r2SCAN+rVV10 predicts that rock-salt KF(100) on a cubic SrMnO$_3$(100) substrate has a work of separation per unit area of 1.98 J m⁻², a shortest interatomic distance across the interface of 1.98 angstrom and an interfacial dipole energy of -3.10 eV.

r2SCAN+rVV10 predicts that cubic Xe(110) on a cubic GaSb(110) substrate has a work of separation per unit area of 0.191 J m⁻², a shortest interatomic distance across the interface of 3.73 angstrom and an interfacial dipole energy of -0.368 eV.

r2SCAN+rVV10 gives orthorhombic perovskite NaMgF$_3$(010) on an orthorhombic MoO$_3$(100) substrate a work of separation per unit area of 0.393 J m⁻², a shortest interatomic distance across the interface of 2.27 angstrom and an interfacial dipole energy of 0.949 eV.

r2SCAN+rVV10 gives rhombohedral NiS(11$\bar{2}$0) on a cubic Li$_2$Te(111) substrate (remark: this method failed a lab check: work of separation) a work of separation per unit area of 0.378 J m⁻².